Computed values

formula & case & functional & remark & result \\
\hline
EtSH adsorbed on GaN(0001), with H on three in four of the top Ga atoms & non-dissociative adsorption, θ = 0.95 nm⁻² & rev-vdW-DF2//r²SCAN+rVV10 & not checked against measurements; the slab has an unscreened polarization field & adsorption energy (negative if bound) -1.27 eV \\
diffusion of chlorine along the Σ3 (112)[1$\bar{1}$0] symmetrical tilt grain boundary in body-centered cubic tungsten & - & PBEsol & the same calculation in r2SCAN missed its lab check; metastable, as the host can rebuild around the defect & solute segregation energy from the preferred site in bulk tungsten (negative for binding) -0.69 eV \\